| formula | case | functional | remark | result |
|---|---|---|---|---|
| a free-standing (101) film of 8 cation layers cut from polar orthorhombic (Pca21) Hf0.5Zr0.5O2 | polar axis c, Hf and Zr in alternate planes, with 2 H2O taken up on each face and 1 × (H⁺ taken off on the positive face and H⁺ added on the negative face) per 37 Å² cell | r²SCAN+rVV10 | not checked against measurements | mean cation q_Bader (cation layer 1 from the +P face) 2.64 e; mean cation q_Bader (cation layer 2 from the +P face) 2.67 e; mean cation q_Bader (cation layer 3 from the +P face) 2.67 e; mean cation q_Bader (cation layer 4 from the +P face) 2.67 e; mean cation q_Bader (cation layer 5 from the +P face) 2.67 e; mean cation q_Bader (cation layer 6 from the +P face) 2.67 e |
| m-HfO2 (001) slab in vacuum (P21/c, 6 cation layers) | at -3% biaxial strain, bare | r²SCAN+rVV10 | not checked against measurements | mean QTAIM charge of the cations in cation plane 1 from the surface (top and bottom averaged) 2.58 e; mean QTAIM charge of the cations in cation plane 2 from the surface (top and bottom averaged) 2.64 e; mean QTAIM charge of the cations in cation plane 3 from the surface (top and bottom averaged) 2.64 e |